Calculated properties

monoclinic Hg1 Pd5 [C2/m]
functional: HISS
DOS near EF (about ±0.4 eV): 0.720 states/eV per atom

tetragonal C1 Hf1 In1 V2 [P4/mmm]
functional: HSE06 hybrid DFT
DOS near EF (about ±0.4 eV): 0.530 states/eV per atom

monoclinic tungsten monoboride [P2₁/m]
functional: MS0
DOS near EF (about ±0.4 eV): 0.372 states/eV per atom

Al3InTe4 [Pm-3m]
functional: HSE06 hybrid DFT
DOS near EF (about ±0.4 eV): 0.355 states/eV per atom
excess enthalpy over a mechanical mixture of Fm-3m InTe and Fm-3m AlTe: 35.21 meV atom⁻¹

rhombohedral Ga3 Mg2 Ru1 [R-3m]
functional: DFT (PBEsol)
DOS near EF (about ±0.4 eV): 0.398 states/eV per atom

monoclinic Al1 Ga2 V3 Zn6 [C2/m]
functional: DFT (PBEsol)
DOS near EF (about ±0.4 eV): 0.409 states/eV per atom
VRH shear modulus G: 86.27 GPa
E_VRH: 213.6 GPa
highest phonon frequency at q = 0 for the cell used in the calculation: 354.8 1/cm
excess enthalpy over a mechanical mixture of P4/mmm VZn₂Ga and P4/mmm VZn₂Al: 0.686 meV atom⁻¹
ν_VRH: 0.238

Cu2Au3Sn [C2/m]
functional: HSE06 hybrid DFT
remark: doubtful: it relaxed to a cell whose proportions differ from the given one's by over 8%
DOS near EF (about ±0.4 eV): 0.244 states/eV per atom
highest phonon frequency at q = 0 for the cell used in the calculation: 152.3 1/cm

monoclinic Ba2 Cu6 Ga3 Sr1 [C2/m]
functional: r²SCAN+SOC
remark: doubtful
DOS near EF (about ±0.4 eV): 0.537 states/eV per atom

tetragonal Au4 Si1 [I-42m]
functional: DFT-LDA
DOS near EF (about ±0.4 eV): 0.149 states/eV per atom

TiMo3Si2C6 [P3m1], +0.75% uniaxial strain along [0001]
functional: DFT-LDA
DOS near EF (about ±0.4 eV): 0.434 states/eV per atom

cubic Ga12 Mn1 [Im-3]
functional: AM05
DOS near EF (about ±0.4 eV): 0.352 states/eV per atom
spin polarisation in the vicinity of the Fermi level: 0.71 %
largest local magnetic moment (spin contribution): 0.488 Bohr magnetons

monoclinic Al2 As3 In2 P1 [C2/m]
functional: HSE06 hybrid DFT
DOS near EF (about ±0.4 eV): 0.323 states/eV per atom
excess enthalpy over a mechanical mixture of C2/m In₄PAs₃ and C2/m Al₄PAs₃: 28.05 meV atom⁻¹

hexagonal Hf1 Mo2 S8 W1 [P-6m2]
functional: rev-vdW-DF2
DOS near EF (about ±0.4 eV): 0.106 states/eV per atom

Nb5Ir [P2/m]
functional: HSE12s
DOS near EF (about ±0.4 eV): 0.626 states/eV per atom

tetragonal vanadium(III) nitride [I4/mmm], on the lattice of FeN
functional: DFT-LDA
DOS near EF (about ±0.4 eV): 0.705 states/eV per atom
highest phonon frequency at q = 0 for the cell used in the calculation: 636.6 1/cm

monoclinic Ti1 V10 Zr1 [C2/m]
functional: DFT-LDA
DOS near EF (about ±0.4 eV): 1.662 states/eV per atom